{"compound": "YScAl6", "space_group": "No. 187", "method": "r2SCAN", "bare intraband plasma frequency ħω_p [eV]": 4.58, "minimum principal-axis bare plasma energy ħω_p,min [eV]": 4.14, "lowest plasmon energy [eV]": 14.97, "αs (opaque sample) [%]": 39, "daylight transmission at 10 nm thickness [%]": 15, "hyperbolic bandwidth [eV]": 0.00}
{"compound": "TiCu2Si2", "space_group": "No. 139", "method": "r2SCAN", "bare intraband plasma frequency ħω_p [eV]": 2.59, "minimum principal-axis bare plasma energy ħω_p,min [eV]": 2.39, "lowest plasmon energy [eV]": 18.72, "αs (opaque sample) [%]": 44, "daylight transmission at 10 nm thickness [%]": 22, "hyperbolic bandwidth [eV]": 0.00}
{"compound": "V2Ru3Pt3", "space_group": "No. 47", "method": "r2SCAN", "bare intraband plasma frequency ħω_p [eV]": 4.83, "minimum principal-axis bare plasma energy ħω_p,min [eV]": 3.96, "plasmonic FOM (−Re ε/Im ε) at 633 nm": 0.10, "αs (opaque sample) [%]": 30, "daylight transmission at 10 nm thickness [%]": 7, "hyperbolic bandwidth [eV]": 0.00}
{"compound": "Ca5Rh12Ga7", "space_group": "R-3m", "method": "r2SCAN", "bare intraband plasma frequency ħω_p [eV]": 3.18, "minimum principal-axis bare plasma energy ħω_p,min [eV]": 2.77, "lowest plasmon energy [eV]": 11.56, "plasmonic FOM (−Re ε/Im ε) at 633 nm": 0.52, "αs (opaque sample) [%]": 35, "daylight transmission at 10 nm thickness [%]": 27}
{"compound": "Ca2Ni6SiB", "space_group": "No. 166", "method": "r2SCAN", "bare intraband plasma frequency ħω_p [eV]": 2.50, "minimum principal-axis bare plasma energy ħω_p,min [eV]": 2.33, "lowest plasmon energy [eV]": 13.04, "plasmonic FOM (−Re ε/Im ε) at 633 nm": 0.39, "αs (opaque sample) [%]": 38, "daylight transmission at 10 nm thickness [%]": 30}
{"compound": "TiIr4Zn2Ga", "space_group": "No. 123", "method": "r2SCAN", "bare intraband plasma frequency ħω_p [eV]": 4.84, "minimum principal-axis bare plasma energy ħω_p,min [eV]": 4.77, "lowest plasmon energy [eV]": 20.02, "αs (opaque sample) [%]": 48, "daylight transmission at 10 nm thickness [%]": 21, "hyperbolic bandwidth [eV]": 0.00}
{"compound": "Sc2ZrB6", "space_group": "No. 191", "method": "r2SCAN", "bare intraband plasma frequency ħω_p [eV]": 4.93, "minimum principal-axis bare plasma energy ħω_p,min [eV]": 4.30, "lowest plasmon energy [eV]": 1.51, "width of the transparent region above the plasmon frequency [eV]": 0.00, "αs (opaque sample) [%]": 48, "daylight transmission at 10 nm thickness [%]": 34}
{"compound": "LaIn2Sn", "space_group": "No. 123", "method": "r2SCAN", "bare intraband plasma frequency ħω_p [eV]": 6.39, "minimum principal-axis bare plasma energy ħω_p,min [eV]": 6.26, "lowest plasmon energy [eV]": 12.38, "plasmonic FOM (−Re ε/Im ε) at 633 nm": 0.84, "αs (opaque sample) [%]": 27, "daylight transmission at 10 nm thickness [%]": 23}
{"compound": "MgZnSi", "space_group": "No. 216", "method": "r2SCAN", "bare intraband plasma frequency ħω_p [eV]": 1.67, "lowest plasmon energy [eV]": 14.19, "αs (opaque sample) [%]": 52, "daylight transmission at 10 nm thickness [%]": 14, "mean interband ε″ (800–2500 nm)": 0.66}
{"compound": "ScMg6Ag", "space_group": "P4/mmm", "method": "r2SCAN", "bare intraband plasma frequency ħω_p [eV]": 4.83, "minimum principal-axis bare plasma energy ħω_p,min [eV]": 4.09, "lowest plasmon energy [eV]": 11.07, "plasmonic FOM (−Re ε/Im ε) at 633 nm": 0.81, "αs (opaque sample) [%]": 27, "daylight transmission at 10 nm thickness [%]": 22}
{"compound": "Hf3N2", "space_group": "No. 160", "method": "r2SCAN", "bare intraband plasma frequency ħω_p [eV]": 3.25, "minimum principal-axis bare plasma energy ħω_p,min [eV]": 2.96, "lowest plasmon energy [eV]": 14.82, "plasmonic FOM (−Re ε/Im ε) at 633 nm": 0.06, "αs (opaque sample) [%]": 48, "daylight transmission at 10 nm thickness [%]": 40}
{"compound": "Y2Rh3Ir3B4", "space_group": "P2/m", "method": "r2SCAN", "bare intraband plasma frequency ħω_p [eV]": 4.44, "minimum principal-axis bare plasma energy ħω_p,min [eV]": 2.82, "lowest plasmon energy [eV]": 15.95, "αs (opaque sample) [%]": 41, "daylight transmission at 10 nm thickness [%]": 26, "hyperbolic bandwidth [eV]": 0.00}
{"compound": "Ca2YCu4Ge4", "space_group": "No. 71", "method": "r2SCAN", "bare intraband plasma frequency ħω_p [eV]": 3.76, "minimum principal-axis bare plasma energy ħω_p,min [eV]": 2.94, "lowest plasmon energy [eV]": 15.12, "αs (opaque sample) [%]": 50, "daylight transmission at 10 nm thickness [%]": 36, "hyperbolic bandwidth [eV]": 0.00}
{"compound": "Zr3Ag2Zn", "space_group": "No. 123", "method": "r2SCAN", "bare intraband plasma frequency ħω_p [eV]": 3.23, "minimum principal-axis bare plasma energy ħω_p,min [eV]": 2.40, "lowest plasmon energy [eV]": 12.95, "plasmonic FOM (−Re ε/Im ε) at 633 nm": 0.25, "αs (opaque sample) [%]": 41, "daylight transmission at 10 nm thickness [%]": 30}
{"compound": "NbSb", "space_group": "No. 63", "method": "r2SCAN", "bare intraband plasma frequency ħω_p [eV]": 2.64, "lowest plasmon energy [eV]": 18.67, "αs (opaque sample) [%]": 46, "daylight transmission at 10 nm thickness [%]": 22, "hyperbolic bandwidth [eV]": 0.00, "mean interband ε″ (800–2500 nm)": 35}
{"compound": "Sc4MgIr2Zn", "space_group": "No. 166", "method": "r2SCAN", "bare intraband plasma frequency ħω_p [eV]": 3.48, "minimum principal-axis bare plasma energy ħω_p,min [eV]": 3.39, "lowest plasmon energy [eV]": 13.65, "αs (opaque sample) [%]": 50, "daylight transmission at 10 nm thickness [%]": 39, "hyperbolic bandwidth [eV]": 0.00}
{"compound": "Ba2PdPt3Al4", "space_group": "No. 115", "method": "r2SCAN", "bare intraband plasma frequency ħω_p [eV]": 4.40, "minimum principal-axis bare plasma energy ħω_p,min [eV]": 2.96, "lowest plasmon energy [eV]": 12.09, "plasmonic FOM (−Re ε/Im ε) at 633 nm": 0.77, "αs (opaque sample) [%]": 34, "daylight transmission at 10 nm thickness [%]": 35}
{"compound": "ErMn2", "space_group": "No. 194", "method": "r2SCAN", "bare intraband plasma frequency ħω_p [eV]": 1.07, "lowest plasmon energy [eV]": 14.20, "plasmonic FOM (−Re ε/Im ε) at 633 nm": 0.09, "αs (opaque sample) [%]": 46, "daylight transmission at 10 nm thickness [%]": 30, "mean interband ε″ (800–2500 nm)": 35}
{"compound": "Zr3Au2Zn9", "space_group": "Immm", "method": "r2SCAN", "bare intraband plasma frequency ħω_p [eV]": 3.34, "minimum principal-axis bare plasma energy ħω_p,min [eV]": 2.87, "lowest plasmon energy [eV]": 13.74, "plasmonic FOM (−Re ε/Im ε) at 633 nm": 0.17, "αs (opaque sample) [%]": 41, "daylight transmission at 10 nm thickness [%]": 27}
{"compound": "La3Mg2Zn7", "space_group": "R-3m", "method": "r2SCAN", "bare intraband plasma frequency ħω_p [eV]": 3.68, "minimum principal-axis bare plasma energy ħω_p,min [eV]": 3.33, "lowest plasmon energy [eV]": 12.13, "plasmonic FOM (−Re ε/Im ε) at 633 nm": 0.34, "αs (opaque sample) [%]": 35, "daylight transmission at 10 nm thickness [%]": 22}
{"compound": "Ti3PdAl2C", "space_group": "No. 227", "method": "r2SCAN", "bare intraband plasma frequency ħω_p [eV]": 1.55, "lowest plasmon energy [eV]": 17.84, "plasmonic FOM (−Re ε/Im ε) at 633 nm": 0.10, "αs (opaque sample) [%]": 46, "daylight transmission at 10 nm thickness [%]": 30, "mean interband ε″ (800–2500 nm)": 41}
{"compound": "Y4SnTe2S", "space_group": "No. 74", "method": "r2SCAN+rVV10", "bare intraband plasma frequency ħω_p [eV]": 3.23, "minimum principal-axis bare plasma energy ħω_p,min [eV]": 2.93, "lowest plasmon energy [eV]": 15.73, "αs (opaque sample) [%]": 59, "daylight transmission at 10 nm thickness [%]": 46, "hyperbolic bandwidth [eV]": 0.00}
{"compound": "Hf3P2", "space_group": "Pnma", "method": "r2SCAN", "bare intraband plasma frequency ħω_p [eV]": 2.47, "minimum principal-axis bare plasma energy ħω_p,min [eV]": 2.19, "lowest plasmon energy [eV]": 20.11, "αs (opaque sample) [%]": 47, "daylight transmission at 10 nm thickness [%]": 26, "hyperbolic bandwidth [eV]": 0.00}
{"compound": "FePdPtAu", "space_group": "No. 99", "method": "r2SCAN", "bare intraband plasma frequency ħω_p [eV]": 6.08, "minimum principal-axis bare plasma energy ħω_p,min [eV]": 5.94, "plasmonic FOM (−Re ε/Im ε) at 633 nm": 0.26, "αs (opaque sample) [%]": 34, "daylight transmission at 10 nm thickness [%]": 19, "hyperbolic bandwidth [eV]": 0.00}